{"compound": "HfO2", "system": "recoiling Hf atom, monoclinic baddeleyite structure, axes a < b < c, β = 99°, bonded to 7 O, 192-atom cell at 0 K, kicked along [-1 -0.09 0.02], 47° from pointing at a bonded neighbour, on a line that passes 0.8 Å from the O atom 3.5 Å ahead, one trajectory after a recoil of 51.4 eV", "method": "r2SCAN molecular dynamics", "ΔE_pot at 92.08 fs (relative to the pristine crystal) [eV]": 31.81, "ΔE_pot at 137.9 fs (relative to the pristine crystal) [eV]": 32.33, "ΔE_pot at 207.88 fs (relative to the pristine crystal) [eV]": 29.82, "ΔE_pot at 308.63 fs (relative to the pristine crystal) [eV]": 27.65, "ΔE_pot at 462.38 fs (relative to the pristine crystal) [eV]": 23.33, "ΔE_pot at 694.87 fs (relative to the pristine crystal) [eV]": 19.48}
{"compound": "Sb2Te3", "system": "recoiling Te atom, tetradymite structure, bonded to 6 Sb, 140-atom cell at 0 K, at r2SCAN+rVV10's lattice, kicked along [0.61 -1 0.39 -0.08], 37° from pointing at a bonded neighbour, on a line that passes 1.6 Å from the Te atom 4.0 Å ahead, one trajectory after a recoil of 20.6 eV", "method": "r2SCAN molecular dynamics", "ΔE_pot at 78.21 fs (relative to the pristine crystal) [eV]": 9.27, "ΔE_pot at 117.59 fs (relative to the pristine crystal) [eV]": 10.48, "ΔE_pot at 179.64 fs (relative to the pristine crystal) [eV]": 13.41, "ΔE_pot at 262.14 fs (relative to the pristine crystal) [eV]": 15.09, "ΔE_pot at 397.14 fs (relative to the pristine crystal) [eV]": 14.71, "ΔE_pot at 592.14 fs (relative to the pristine crystal) [eV]": 12.36}